When AlF3 (R-3c) is measured, the formation enthalpy is -1510.4 kJ/mol (single crystal, 298.15 K, fluorine combustion calorimetry). hexagonal tungsten bronze-type aluminum fluoride was studied in r²SCAN, where its formation energy equals -3.86 eV/atom.
LiMgIrSn in F-43m, #216 was studied in r2SCAN+rVV10, where its formation energy equals -0.48 eV/atom.
TiNb2Cu in P4/nmm, #129 was studied in r²SCAN, where its formation energy equals -0.04 eV/atom.
Sr3CaB8O16 in Pba2, #32 was studied in r²SCAN, where its formation energy equals -2.91 eV/atom.
In experiments on HgS (α, P3121), the formation enthalpy is -58 kJ/mol. mercury sulfide (HgS) in Pnma, #62 was studied in r2SCAN+rVV10, where its formation energy equals -0.22 eV/atom.
Within r²SCAN, TiGe7O16 in Fmmm, #69 is found to have a formation energy of -1.99 eV/atom.
Within r²SCAN, HfTiSn2O6 in R-3 is found to have a formation energy of -2.49 eV/atom.
Pd2PtS3 in P42/mmc was studied in r²SCAN, where its formation energy equals -0.49 eV/atom.
Within HSE06, Ga2(CN2)3 in R-3c, #167 is found to have a formation energy of 0.02 eV/atom.
Within r2SCAN+rVV10, TlBi3 in R-3m, #166 is found to have a formation energy of 0.10 eV/atom.
BaSbI in P21/m, #11 was studied in r2SCAN+rVV10, where its formation energy equals -1.54 eV/atom.
Within vdW-DF-cx, PdAu3S8 in P2/m is found to have a formation energy of -0.01 eV/atom.
Within r2SCAN+U, K2NiO2 in Pa-3, #205 is found to have a formation energy of -1.19 eV/atom.
BaAu2O2 in I4/mmm, #139 was studied in r²SCAN, where its formation energy equals -1.19 eV/atom.
Within r2SCAN+U, CoMnO3 in R-3 is found to have a formation energy of -1.68 eV/atom.
TiMnB4 in P6/mmm, #191 was studied in r²SCAN, where its formation energy equals -0.72 eV/atom.
HfAs2S2 in R-3m was studied in r2SCAN+rVV10, where its formation energy equals -1.08 eV/atom.
AgScHfO4 in Pnma was studied in r²SCAN, where its formation energy equals -2.96 eV/atom.
ScIn5S9 in P63cm, #185 was studied in r2SCAN+rVV10, where its formation energy equals -0.96 eV/atom.
Lu3HfTe4 in R-3m, #166 (NM calculation) was studied in r2SCAN+rVV10, where its formation energy equals -1.01 eV/atom.
Within r²SCAN, HgGa2SiAs4 in I-4, #82 is found to have a formation energy of -0.22 eV/atom.
Within r²SCAN, nickel dioxide (NiO2) in Pnma, #62 is found to have a formation energy of -0.85 eV/atom.
Sr7Pb2Be6Ti8O31 in C2, #5 was studied in r²SCAN, where its formation energy equals -3.14 eV/atom.
Ba2La2Nd2Mg3HfTa2O18 in P21/c, #14 was studied in r²SCAN, where its formation energy equals -3.45 eV/atom.